Computed values

tetragonal CrMn₂AsN [#121] | r²SCAN | largest spin moment within a sphere: 3.43 μB | best other order less best altermagnet: -6.7 meV per magnetic atom
hexagonal Mn₂GeC [#194] | r²SCAN | largest spin moment within a sphere: 2.10 μB | best other order less best altermagnet: -75 meV per magnetic atom
monoclinic CaAg(CO₃)₂ [#15] | r²SCAN | largest spin moment within a sphere: 0.32 μB
orthorhombic BaMoO₃ [#20] | r2SCAN+U | largest spin moment within a sphere: 0.97 μB | best other order less best altermagnet: -3.9 meV per magnetic atom
monoclinic MnPd₈Zn₂ [#12] | r²SCAN | largest spin moment within a sphere: 4.18 μB
Tl2YPuS4 [P2/m] | r2SCAN+rVV10 | largest spin moment within a sphere: 4.70 μB
monoclinic CrRhSe₄ [#12] | r2SCAN+rVV10 | largest spin moment within a sphere: 2.71 μB
orthorhombic YFeSn₃ [#38] | r²SCAN | largest spin moment within a sphere: 2.58 μB
rhombohedral Rb₂CrMoN₄ [#146] | r²SCAN | largest spin moment within a sphere: 1.20 μB
monoclinic Na₅OsO₆ [#12] | r²SCAN | largest spin moment within a sphere: 0.41 μB
orthorhombic Ti₅NbZn₆ [#71] | r²SCAN | largest spin moment within a sphere: 0.77 μB
monoclinic MgVCl₄ [#10] | r2SCAN+U+rVV10 | largest spin moment within a sphere: 2.48 μB
trigonal BiCo(PO₄)₂ [#164] | r2SCAN+U | largest spin moment within a sphere: 3.09 μB
monoclinic Ti₃TaFe [#12] | r²SCAN | largest spin moment within a sphere: 1.25 μB
TiVCr [I4mm] | r²SCAN | largest spin moment within a sphere: 1.91 μB
Ba2Cu(OH)6 [P21/c] | r2SCAN+U | largest spin moment within a sphere: 0.70 μB | mean spin splitting in the top 1 eV of filled states: 0.018 eV | mean spin splitting in the bottom 1 eV of empty states: 0.005 eV | best other order less best altermagnet: 0.0 meV per magnetic atom
Y3FeC4 [Immm] | r²SCAN | largest spin moment within a sphere: 2.68 μB
orthorhombic EuCo₂Ga₃ [#63] | r²SCAN | largest spin moment within a sphere: 6.83 μB
orthorhombic Li₂NpSe₃ [#65] | r²SCAN | largest spin moment within a sphere: 3.04 μB
orthorhombic Sc₃Fe₂Ge₇ [#65] | r²SCAN | largest spin moment within a sphere: 1.16 μB
monoclinic MnAs₄S₇ [#12] | r2SCAN+rVV10 | largest spin moment within a sphere: 4.23 μB
monoclinic BiGa₂CrO₆ [#15] | r2SCAN+U | largest spin moment within a sphere: 2.45 μB
tetragonal RaFe₂CmO₅ [#123] | r2SCAN+U | largest spin moment within a sphere: 6.52 μB
MnCoAl12 [Amm2] | r²SCAN | largest spin moment within a sphere: 1.22 μB